When cubic BaSrFeBiO6 (space group F-43m) (under uniaxial strain of -0.5% in the [110] direction) is calculated with PET-OMat-S (machine-learned potential) (remark: not the ground state), the V/N is 14 Å³/atom.

We ran SevenNet-l3i5 (machine-learned potential) on tetragonal GeSi5N8 (space group I-4) (under uniaxial strain of -1.5% in the [110] direction) and found that its V/N is 10 Å³/atom.